Simulation summary

Compound & Space group & Theory & Theoretical band gap [eV] \\
\hline
Mg$_{2}$FeIrP$_{2}$ & #72 & DFT-r2SCAN & 0.0 \\
Tl2HgSiSe4 & I-42m & GW (G0W0@r2SCAN) & 1.7 \\
La6Ge2TeSe3 & C2/m & r2SCAN+rVV10 & 0.0 \\
Tl$_{2}$CeAs$_{2}$O$_{6}$ & #12 & DFT-HSE06 & 2.0 \\
C$_{18}$H$_{15}$BrF$_{3}$NO & #1 & DFT-HSE06 & 4.5 \\
YAuO$_{3}$ & #57 & DFT-HSE06 & 3.8 \\
K$_{4}$Au$_{6}$S$_{5}$ & #190 & DFT-HSE06 & 2.3 \\
Fr$_{2}$Rb$_{3}$H$_{5}$ & #12 & DFT-HSE06 & 3.4 \\
Y$_{7}$Sc & #225 & DFT-r2SCAN & 0.0 \\
Mn4SbSe8 & R-3m & DFT-HSE06 & 0.0 \\
SiOF$_{2}$ & #4 & DFT-HSE06 & 8.9 \\
KZnPdCl$_{6}$ & #5 & DFT-HSE06 & 1.9 \\